RbNbO3 [R3m] / LDA / electron effective mass: 1.33 m_e
ZnHfO₃ [R3̄, rhombohedral] / PBEsol / electron effective mass: 0.39 m_e
K₄AuCuAsP [Cm, monoclinic] / r2SCAN / electron effective mass: 0.37 m_e
AlSiTe [R3̄m, rhombohedral], 2D sheet, 2L / r2SCAN+rVV10 / electron effective mass: 0.73 m_e
K₃LaF₆ [C2/m, monoclinic] / r2SCAN+SOC / electron effective mass: 0.61 m_e
LiCu₂TaS₄ [P4̄2m, tetragonal] / WC / electron effective mass: 1.08 m_e
RaGaAs [P3m1, trigonal] / r2SCAN / electron effective mass: 0.33 m_e
As₂Se₃ (arsenic triselenide) [P3̄m1, trigonal] / GLLB-SC / electron effective mass: 0.15 m_e [measured: As2Se3 (phase not stated): electron mass 0.36 m_e]
CsRbCdPb [Ama2, orthorhombic] / r2SCAN / electron effective mass: 0.54 m_e
Fr₂MgSe₂ [Ibam, orthorhombic] / PBEsol / electron effective mass: 0.20 m_e
Mg₈S₆TeSe [I4̄2m, tetragonal] / AM05 / electron effective mass: 0.27 m_e
CsTlCu₂Cl₄ [I222, orthorhombic] / r2SCAN (remark: doubtful) / electron effective mass: 1.13 m_e
MgZn₄Se₄Te [Cm, monoclinic] / r2SCAN+D3(BJ) / electron effective mass: 0.14 m_e
Ge₄Sn₂SeTe₅ [Cm, monoclinic] / HISS (remark: doubtful: the cells may differ in a second way, such as a distortion that only some of them made, so their differences needn't come from the stated change) / electron effective mass: 0.26 m_e
Al₆N₄AsP [Cm, monoclinic] / HSE06 / electron effective mass: 0.36 m_e
Sr₃CaS₄ [P4/mmm, tetragonal] / HISS (remark: doubtful) / electron effective mass: 0.40 m_e